Calculated properties

compound, space group, system, theory, remark, result
tin diselenide, -, "2D slab, ε_biax = +2.4% in plane", GGA-PBE, -, mean nearest-neighbour distance 2.772 Å; separation of the outermost nuclei along the surface normal 3.132 Å; shortest bond length from Se to its first coordination sphere 2.772 Å; first-shell Se bond distance (max.) 2.772 Å
Mg3SeTe2, Imm2, -, TPSS, -, ΔEf -1.05 eV atom⁻¹
BiSb3Se3Te3, -, 2D slab, GGA-PBEsol, doubtful, electron affinity 4.75 eV
NaCl-type lithium hydride, -, -, LDA, -, calculated bandgap energy 2.56 eV
Ba3ZrSn2O9, "Cmmm, no. 65", -, rigid-ion Morse (force field), -, Hill shear modulus 96.00 GPa; Young's modulus E in the Hill approximation 240.5 GPa; Poisson's ratio νH in the Hill approximation 0.253; longitudinal sound velocity vl (polycrystalline) 6.505 km s⁻¹; vt (polycrystal) 3.743 km s⁻¹; elastic-constant Debye temperature TD 509.9 K
ordered Mo0.25W0.75S2, "Imm2, no. 44", biaxially strained by -3% in the (010) plane, r2SCAN+rVV10, -, hole effective mass (harmonic mean over directions) 0.847 m_0; strain energy Es 33.35 meV atom⁻¹; average in-plane stress (tensile positive) -10.25 GPa
Sr2TiPbO6, "P4/mmm, no. 123", -, SCAN, doubtful, hole effective mass (harmonic mean over directions) 0.508 m_0
hafnium ditelluride, "P-3m1, no. 164", "(0001) biaxial strain, ε∥ = +2%, ε⊥ = 0", PBE+D3(BJ), -, density of states within about 0.2 eV of the Fermi energy 0.261 states/eV per atom; average Fermi velocity 4.410 10⁵ m/s; strain energy Es 6.313 meV atom⁻¹; average in-plane stress (tensile positive) 1.681 GPa
magnesium germanium nitride, "R3m, no. 160", -, PBEsol+D3(BJ), -, frequency of the lowest Γ-point optical mode (negative values denote imaginary frequencies) 142.7 cm⁻¹
TaNbN2, Imm2, -, GGA-PBEsol, -, bulk modulus B0 351 GPa
ordered Sn0.5Si0.5C, "P6_3mc, no. 186", uniaxial strain ε = -1.5% along [11-20], GGA-PBEsol, -, calculated bandgap energy 1.40 eV
CsCdCrF6, Imma, -, PBE+U, -, cell parameter a 7.711 Å; b 7.819 Å; lattice constant c 10.81 Å
Mg2Cd4ZnSe7, "R3m, no. 160", -, GGA-PBEsol, -, average volume per atom 26.8 Å³/atom
W3GeO8, "Pmmm, no. 47", constrained to the Sn3GeO8 lattice, r2SCAN+rVV10, -, density of states within about 0.4 eV of the Fermi energy 0.606 states/eV per atom
orthorhombic cesium lead bromide, -, biaxially strained by -1.2% in the (001) plane, GGA-PBE, -, calculated bandgap energy 2.91 eV
Sn5Sb, "Cm, no. 8", sheared by +2.25% between the [010] and [100] axes, PET-OMAD-S (machine-learned potential), -, strain energy Es 0.603 meV atom⁻¹; shear stress 0.330 GPa
TaW, "Cmmm, no. 65", -, GGA-PBE, -, density of states within about 0.2 eV of the Fermi energy 0.754 states/eV per atom; average Fermi velocity 6.372 10⁵ m/s
Sr2ZrTiO6, I4/m, "-2.25% uniaxial strain along [110], other dimensions held", r²SCAN, -, "strain energy Es 7.000 meV atom⁻¹; uniaxial stress (+ tensile, − compressive) -7.491 GPa"
InB2Sb3, "P3m1, no. 156", at 1.5 GPa, GGA-PBE, -, calculated bandgap energy 0.00 eV
ordered Sc0.25Ga0.5Al0.25N, "P-42m, no. 111", -, revPBE, -, average volume per atom 12.4 Å³/atom
InBSb2, "P-4m2, no. 115", biaxially strained by +1% in the (001) plane, GGA-PBE, -, average volume per atom 26.8 Å³/atom
LaSc2S4Cl, P4/mmm, -, r²SCAN, -, ΔEf -2.22 eV atom⁻¹
TiTaWSi6, P2, -3% uniaxial strain along [001], GGA-PBEsol, -, average volume per atom 13.5 Å³/atom
YScSi2O7, C2, -, PET-OMAD-S (machine-learned potential), -, average volume per atom 12.1 Å³/atom